Simulation summary

InGaZnO4 (amorphous, low density, 4.75 g/cm³), Ga atom (neighbours O at 1.83, 1.85 and 1.92 Å; H at 1.61 Å; nearest metal In at 2.90 Å; 1.61 Å from the defect) at interstitial H (charge -1; as H on metal; nearest metals Ga at 1.6 Å, In at 2.2 Å, Zn at 3.5 Å, Zn at 3.8 Å and In at 4.0 Å) by LAK on r²SCAN geometries (remark: such values missed their lab check; a learned potential made the glass; usually not the lowest form at this charge) -> NQCC C_Q for Ga-71 13.9 MHz, electric-field-gradient (EFG) asymmetry η 0.72
amorphous Ga2O3, Ga atom (bonded to 5 O; 3.58 Å from the defect) at interstitial H (charge -1; as a hydroxyl; nearest metals Ga at 2.3 Å, Ga at 2.5 Å, Ga at 2.6 Å, Ga at 2.9 Å and Ga at 3.2 Å) by HSE06 on r²SCAN geometries (remark: such values missed their lab check; a learned potential made the glass; metals trap two of the electrons, and in HSE06 such forms are almost never as stable as charge +1; includes a lasting rearrangement of the glass) -> NQCC C_Q for Ga-71 -5.8 MHz
amorphous In-Ga oxide (In:Ga = 1:1), Ga atom (bonded to 5 O; 3.61 Å from the defect) at an O vacancy holding two H (charge 0; as two H on metals; the missing O was bonded to 1 In and 2 Ga; nearest metals Ga at 1.8 Å, In at 2.1 Å, Ga at 2.9 Å, Ga at 3.0 Å and Ga at 3.3 Å) by LAK on r²SCAN geometries (remark: such values missed their lab check; a learned potential made the glass; includes a lasting rearrangement of the glass) -> NQCC C_Q for Ga-71 -10.1 MHz
amorphous oxide with a metal composition of In:Ga:Zn = 1:1:4, Ga atom (bonded to 4 O at 1.82 to 1.88 Å), defect-free, melt-quenched sample 1 by DFT-r2SCAN (remark: such values missed their lab check; a learned potential made the glass) -> NQCC C_Q for Ga-71 15.8 MHz, electric-field-gradient (EFG) asymmetry η 0.77
amorphous In-Ga-Zn oxide (In:Ga:Zn = 1:2:1), Ga atom (bonded to 4 O; 2.93 Å from the defect) at an O vacancy (charge +2; the missing O was bonded to 2 Ga and 1 Zn; nearest metals Zn at 2.1 Å, Ga at 2.7 Å, Ga at 2.9 Å, Ga at 3.3 Å and Ga at 3.3 Å) by LAK on r²SCAN geometries (remark: such values missed their lab check; a learned potential made the glass; includes a lasting rearrangement of the glass) -> NQCC C_Q for Ga-71 -34.1 MHz
amorphous oxide with a metal composition of In:Ga:Zn = 4:2:3, Ga atom (bonded to 4 O at 1.82 to 1.92 Å), defect-free, melt-quenched sample 4 by DFT-r2SCAN (remark: such values missed their lab check; a learned potential made the glass) -> NQCC C_Q for Ga-71 -20.5 MHz, electric-field-gradient (EFG) asymmetry η 0.24
amorphous In-Ga-Zn oxide (In:Ga:Zn = 1:3:2), Ga atom (bonded to 4 O at 1.81 to 1.92 Å) (the lower in coupling of 2 such), defect-free, quenched sample 5 by DFT-r2SCAN (remark: such values missed their lab check; a learned potential made the glass) -> NQCC C_Q for Ga-71 18.5 MHz, electric-field-gradient (EFG) asymmetry η 0.79
amorphous oxide with a metal composition of In:Ga:Zn = 2:1:2, Ga atom (bonded to 4 O; 3.68 Å from the defect) at an O vacancy (charge +2; the missing O was bonded to 3 In; nearest metals In at 2.5 Å, In at 2.5 Å, In at 2.5 Å, In at 3.3 Å and Zn at 3.4 Å) by DFT-r2SCAN (remark: such values missed their lab check; a learned potential made the glass; includes a lasting rearrangement of the glass) -> NQCC C_Q for Ga-71 -17.5 MHz, electric-field-gradient (EFG) asymmetry η 0.52